Ca2 Cu1 O4 Sr1 [Cmmm], at the lattice parameters of Ca2CdCuO4 by TPSS => calculated band gap 0.0 eV
Fe3 Hf4 Mn1 [P4/mmm], P = 2 GPa by GGA-PBEsol => volume 15 Å³/atom
C32H30O8S2 [P-1] by rVV10 => longest distance from C to its first shell of neighbours 1.499 Å
Cr6 V7 [R-3m], (0001)-plane biaxial strain: +4.5% by MACE-MPA-0 (machine-learned potential) => energy relative to the unstrained cell 40.40 meV/atom, mean in-plane stress, positive in tension 10.56 GPa
Ba2 O6 Y1 Zr1 [C2/m], (010)-plane biaxial strain: +2.25% by DFT-LDA => density of states within about 0.2 eV of the Fermi level 0.994 states/eV per atom
Ag1 Cu1 In2 S3 Te1 [Cm] by r2SCAN meta-GGA (remark: doubtful: the gap is so narrow that the bands may be inverted) => mean electron mass 0.07 m_e
S4 Se2 Sn2 W1 [P-1], C2/m ordering by rVV10 => density of states within about 0.4 eV of the Fermi level 0.441 states/eV per atom
YbTaO4 [I41/amd] by DD-r2SCANH (remark: 4f levels left out) => calculated band gap 7.1 eV
Al3 Hf3 Ni1 Pt2 [P-62m] by optB88-vdW => energy of formation -0.9 eV/atom
Al1 Ba2 O1 Sr1 [P4/mmm] by r2SCAN meta-GGA => energy of formation -1.2 eV/atom
C1 S14 [R-3m] by optB88-vdW => calculated smallest direct gap 2.181 eV
Sn2Ta2SSe7 [P3m1], -0.8% biaxial strain in the (0001) plane by rev-vdW-DF2 => density of states within about 0.4 eV of the Fermi level 0.359 states/eV per atom, energy relative to the unstrained cell 1.418 meV/atom, mean in-plane stress, positive in tension -1.194 GPa
Ca1 P2 Pd4 Si2 Y1 [P4mm] by HSE06 hybrid DFT => density of states within about 0.2 eV of the Fermi level 0.286 states/eV per atom
Sr4Pb3O10 [I4/mmm] by SevenNet-0 (machine-learned potential) (remark: without LO-TO splitting) => top optical phonon 576 cm-1
Ca3FeN3 [Cmcm] by DFT-LDA (remark: doubtful: it includes the strain energy of another functional's geometry) => energy of formation -1.1 eV/atom
Cs1 Mg4 P2 Sb1 [P4/mmm] by HSE06 hybrid DFT => calculated smallest direct gap 1.699 eV, shear modulus (Hill average) 14.67 GPa, Young's modulus (Hill average) 37.35 GPa, elastic constant C11 78.41 GPa, elastic constant C12 11.76 GPa, elastic constant C13 9.77 GPa
CsYMnCl6 [P-31m] by r2SCAN meta-GGA => volume 31 Å³/atom
Mo2NiCuAl6 [Amm2] by mBEEF => calculated band gap 0.0 eV
Sc4 Se3 Sn1 [Cmmm] by HSE06 hybrid DFT => calculated band gap 0.0 eV
Al5 Co2 Ni2 Pt1 [P4/mmm] by mBEEF => density of states within about 0.4 eV of the Fermi level 0.422 states/eV per atom
C5 Ti2 W1 Zr2 [R-3m], P = 4 GPa by r2SCAN meta-GGA => density of states within about 0.4 eV of the Fermi level 0.226 states/eV per atom
Co6 Fe1 Ni1 Pt2 [Amm2] by PET-OMat-S (machine-learned potential) => bulk modulus 133 GPa
ordered Cd0.2Zn0.8O [I4/mmm] by SevenNet-0 (machine-learned potential) (remark: without LO-TO splitting) => top optical phonon 495 cm-1
Al5 Cu3 Ni1 Rh1 [P4mm], (100)-plane biaxial strain: -1% by HSE06 hybrid DFT => calculated band gap 0.0 eV